defect complex of an oxygen vacancy and an added nitrogen atom near the a-HfO2/a-InGa3Zn2O8 heterointerface, 6.3 Å from interface 1 on the amorphous InGa3Zn2O8 side by TASK (remark: one site in one model; shallow levels aren't counted) → q(EF = E_VBM), a-InGa3Zn2O8 1 e, stable charge state with the Fermi level at the conduction band minimum of a-InGa3Zn2O8 -1 e
an O vacancy near the interface of amorphous Al2O3 on amorphous InGa3Zn2O8, 6.5 Å into the amorphous InGa3Zn2O8 from interface 2, at a site bonded to 1 Ga + 2 In + 1 Zn by HSE06 hybrid DFT (remark: one site in one model; shallow levels aren't counted; a nearby site is lower; a lower state of another sort isn't counted; a lower structure may be missing) → q(EF = E_VBM), a-InGa3Zn2O8 2 e, stable charge state with the Fermi level at the conduction band minimum of a-InGa3Zn2O8 0.00 e